First-principles data

PBEsol run on half-Heusler ZrCoAs, +1.2% (001) biaxial strain finished: ΔE vs. the undeformed cell = 4.543 meV/atom, average in-plane stress (σxx + σyy)/2 (tensile > 0) = 3.801 GPa
BLYP run on rock-salt tin telluride (Fm-3m), +3% uniaxial deformation along [110], cell otherwise fixed finished: ΔE vs. the undeformed cell = 5.930 meV/atom, σ (uniaxial, tension positive) = 1.711 GPa
HSE06 run on Ca2AuCuP2 (P-6m2), +1% equibiaxial strain in (10-10), other strain components zero finished: ΔE vs. the undeformed cell = 2.039 meV/atom, average in-plane stress (σxx + σyy)/2 (tensile > 0) = 1.604 GPa
rigid-ion Morse (force field) run on ZrSnO4 (I-4m2), +2.4% equibiaxial strain in (001), other strain components zero finished: ΔE vs. the undeformed cell = 24.39 meV/atom, average in-plane stress (σxx + σyy)/2 (tensile > 0) = 10.99 GPa
PET-MAD-S 1.6 (machine-learned potential) run on hexagonal ZrO (P-62m), +1.6% uniaxial strain along [1-100], other dimensions held finished: ΔE vs. the undeformed cell = 3.454 meV/atom, σ (uniaxial, tension positive) = 5.234 GPa
PBEsol run on Ga4AlAs3Sb2 (R3m), +2.4% biaxial strain in the (10-10) plane, other dimensions held finished: ΔE vs. the undeformed cell = 12.12 meV/atom, average in-plane stress (σxx + σyy)/2 (tensile > 0) = 3.128 GPa
PET-OMAD-S+D3(BJ) (machine-learned potential) run on ScSbSe3 (P21/m), +2% uniaxial strain along [100] finished: ΔE vs. the undeformed cell = 1.838 meV/atom, σ (uniaxial, tension positive) = 1.232 GPa
SevenNet-0 (machine-learned potential) run on trigonal BaSi2 (P-3m1), -0.75% biaxial strain in the (10-10) plane finished: ΔE vs. the undeformed cell = 0.230 meV/atom, average in-plane stress (σxx + σyy)/2 (tensile > 0) = -0.190 GPa
r2SCAN run on Cu2GaBTe4 (I-4), +1% uniaxial strain along [100], other dimensions held finished: ΔE vs. the undeformed cell = 0.732 meV/atom, σ (uniaxial, tension positive) = 0.943 GPa
LDA run on LiRhS2 (P-3m1), under +3% shear between [0001] and [1-100] finished: ΔE vs. the undeformed cell = 1.535 meV/atom, shear stress τ = 1.091 GPa
PET-OMAD-S (machine-learned potential) run on K4IBrCl2F4 (Amm2), -1.5% biaxial strain in the (001) plane finished: ΔE vs. the undeformed cell = 1.088 meV/atom, average in-plane stress (σxx + σyy)/2 (tensile > 0) = -0.514 GPa
GFN1-xTB (tight binding) run on ordered Si0.5Sn0.25Ge0.25 (Cc), uniaxial strain ε = +1% along [001] finished: ΔE vs. the undeformed cell = 0.725 meV/atom, σ (uniaxial, tension positive) = 0.940 GPa
BEEF-vdW run on Hf2TiN2 (R-3m), under +3.38% shear between [0001] and [1-100] finished: ΔE vs. the undeformed cell = 5.473 meV/atom, shear stress τ = 3.694 GPa
PET-OMat-S (machine-learned potential) run on rock-salt scandium nitride (Fm-3m), -3% (110) biaxial strain finished: ΔE vs. the undeformed cell = 31.13 meV/atom, average in-plane stress (σxx + σyy)/2 (tensile > 0) = -15.07 GPa
OFR2 run on ordered InP0.8Sb0.2 (Imm2), -3.6% (100) biaxial strain finished: ΔE vs. the undeformed cell = 27.91 meV/atom, average in-plane stress (σxx + σyy)/2 (tensile > 0) = -4.346 GPa
r2SCAN run on MgZn2O3 (I-4m2), -1% (001) biaxial strain finished: ΔE vs. the undeformed cell = 0.773 meV/atom, average in-plane stress (σxx + σyy)/2 (tensile > 0) = -1.036 GPa
r2SCAN+SOC run on Mg2LaZn2 (I4/mmm), -3% (110) biaxial strain (remark: doubtful) finished: ΔE vs. the undeformed cell = 13.62 meV/atom
r2SCAN run on In4AsSb3 (Pmm2), +2% biaxial strain in the (001) plane, other dimensions held finished: ΔE vs. the undeformed cell = 8.170 meV/atom, average in-plane stress (σxx + σyy)/2 (tensile > 0) = 1.853 GPa
PET-OMat-S (machine-learned potential) run on rhombohedral potassium niobate (R3m), uniaxial strain ε = -0.75% along [1-100] finished: ΔE vs. the undeformed cell = -0.158 meV/atom, σ (uniaxial, tension positive) = -0.291 GPa
WC run on BeZnSe2 (P3m1), uniaxial strain ε = -3% along [0001] finished: ΔE vs. the undeformed cell = 8.206 meV/atom, σ (uniaxial, tension positive) = -4.272 GPa
HSE06 run on Ti3Pd5 (P4/mmm), -1.6% biaxial strain in the (110) plane finished: ΔE vs. the undeformed cell = 8.522 meV/atom, average in-plane stress (σxx + σyy)/2 (tensile > 0) = -5.920 GPa
r2SCAN+D3(BJ) run on indium monoselenide (C2/m), +1.5% equibiaxial strain in (100), other strain components zero (remark: doubtful: it relaxed to a cell whose proportions differ from the given one's by over 8%) finished: ΔE vs. the undeformed cell = 2.821 meV/atom, average in-plane stress (σxx + σyy)/2 (tensile > 0) = 1.077 GPa
mBEEF run on Ba3OS2 (P-3m1), +2.4% uniaxial deformation along [1-100], cell otherwise fixed finished: ΔE vs. the undeformed cell = 2.664 meV/atom, σ (uniaxial, tension positive) = 1.430 GPa
PBEsol run on Pb2Ti3O8 (C2/m), +1.5% (010) biaxial strain finished: ΔE vs. the undeformed cell = 2.788 meV/atom, average in-plane stress (σxx + σyy)/2 (tensile > 0) = 2.129 GPa